Computed values

At the HSE level, orthorhombic Zr<sub>2</sub>P<sub>2</sub>Te (Immm) shows a density of states within about 0.2 eV of the Fermi level of 0.057 states/eV per atom.
According to MACE-MPA-0 (machine-learned potential), tetragonal Ba<sub>2</sub>SrGaO (P4/mmm) has an elastic constant C44 of 25.19 GPa, a Poisson's ratio (Hill average) of 0.241, a longitudinal speed of sound in a polycrystal of 3.524 km/s, a transverse speed of sound in a polycrystal of 2.059 km/s and an elastic Debye temperature of 216.2 K.